Calculated properties

According to HSE06 hybrid DFT, a V_Se× center in InAgGeSe₄ (space group #82) (Se-rich conditions) has an E_f of 1.90 eV. At the r²SCAN+U level, a neutral O vacancy in NaCa4Ti4TaSi5O25 (space group P1) (O-rich) shows an E_f of 5.72 eV. According to r2SCAN meta-GGA, a V_O× center in RuMgO₄ (space group #109) (O-rich conditions) has an E_f of 1.21 eV. At the r2SCAN meta-GGA level, a V_O× center in NbNd₂KO₆ (space group #12) (O-rich conditions) shows an E_f of 5.98 eV. At the r2SCAN meta-GGA level, a V_O× center in SnZnMgO₄ (space group #91) (O-rich conditions) shows an E_f of 4.75 eV. According to r2SCAN meta-GGA, a neutral S vacancy in Cu2GaBS4 (space group I-4) (S-rich) has an E_f of 2.82 eV. According to r2SCAN meta-GGA, a neutral N vacancy in ZnZr4N3 (space group P63/mmc) (N-rich) has an E_f of 3.56 eV. According to r2SCAN meta-GGA, a V_Ca× center in Zn₂PtCa (space group #62) (Ca-rich conditions) has an E_f of 2.39 eV. At the r2SCAN meta-GGA level, a neutral N vacancy in CdZr4N3 (space group P63/mmc) (N-rich) shows an E_f of 3.53 eV. At the r²SCAN+rVV10 level, a V_Ta× center in NiTaCs₂Se₄ (space group #15) (Ta-rich conditions) shows an E_f of 4.41 eV. According to r²SCANh, a neutral Se vacancy in β-Ga2Se3 (space group Cc) (Se-rich) has an E_f of 1.76 eV. According to r2SCAN meta-GGA, a neutral S vacancy in LiMoS2 (space group P-1) (S-rich) has an E_f of 3.11 eV. At the r2SCAN meta-GGA level, a neutral Cu vacancy in Cu2HgSnTeS3 (space group Cm) (Cu-rich) shows an E_f of 0.52 eV.